Compound & Space group & System & Method & Remark & Result \\
\hline
Hf$_{3}$S$_{3}$Se$_{2}$Te & P3m1, No. 156 & +0.75% biaxial strain in the (0001) plane & DFT (LDA) & - & volume 22.8 Å³ per atom \\
NbRuO4 & Cmmm & - & DFT-PBEsol & without LO-TO splitting & top zone-centre optical mode 688 cm^-1 \\
MgHfPd$_{2}$ & Fm-3m, No. 225 & +3% biaxial strain in the (111) plane & DFT-PBEsol & - & softest optical mode frequency at q = 0 (negative if unstable) 80.28 cm^-1 \\
Ba$_{2}$CdBi$_{2}$ & Cmc2$_{1}$, No. 36 & - & HSE12s & - & CBM effective mass 0.07 m_e \\
ordered GaAs$_{0.6}$Sb$_{0.4}$ & Imm2, No. 44 & - & DFT-r2SCAN & - & volume 25.1 Å³ per atom \\
BeHg$_{3}$TeS$_{3}$ & R3m, No. 160 & -0.8% uniaxial strain along [1-100] & DFT-r2SCAN & without LO-TO splitting & top zone-centre optical mode 511 cm^-1 \\
CsCl-type CoSi & Pm-3m & - & RPA@PBEsol & doubtful: it includes the strain energy of another functional's geometry & energy per atom referenced to the P213 structure 226.6 meV per atom \\
MgPO3 & R-3 & - & DFT-PBEsol & - & ΔH$_{f}$ -1.91 eV/atom \\